freestanding HfO<sub>2</sub> membrane with (110) faces and 8 cation layers, derived from the tetragonal P42/nmc polymorph, indexed on a 3.6 × 3.6 × 5.2 Å cell, in-plane lattice relaxed, with areas as cut, bare | r²SCAN+rVV10 (remark: not checked against measurements; the k-mesh can miss a band edge) | electron affinity (from the bulk band edge, mean of both faces): 3.20 eV
c-BN, interstitial Zn atom, charge +2, no free-carrier scattering | r²SCAN + T-matrix and Boltzmann transport (remark: this method missed its lab check on dopants that give free carriers; the defect's scattering is probably a little low) | threshold defect concentration (lowering the lattice thermal conductivity at 300 K by 10%): 2.3e+18 cm⁻³ | threshold defect concentration (lowering the lattice thermal conductivity at 300 K by 50%): 3.4e+19 cm⁻³
a (001) superlattice of perovskite SrTiO3 and LaAlO3, 2 and 2 cation planes in turn, stress-free, space group P4bm | r²SCAN+rVV10 (remark: not checked against measurements) | mean bond length of Al: 1.908 Å | shortest bond of Al: 1.844 Å | effective coordination number of Al: 6 | largest displacement of Al from its ideal site: 0.07 Å | largest displacement of O from its ideal site: 0.37 Å
GaAs (F-43m) with Cd on 3.12% of the Ga sites (6.9×10²⁰ cm⁻³), periodic array of neutral dopants, at the undoped r2SCAN lattice, no spin-orbit coupling | HSE06 on r²SCAN geometries (remark: not checked against measurements) | shift of the valence band edge on doping (aligned at the host's cores): 0.125 eV | spectral weight kept by the valence band edge: 94 % | share of the valence band edge on Cd: 2.7 % | shift of the conduction band edge on doping (aligned at the host's cores): 0.054 eV | spectral weight kept by the conduction band edge: 94 % | share of the conduction band edge on Cd: 0.3 %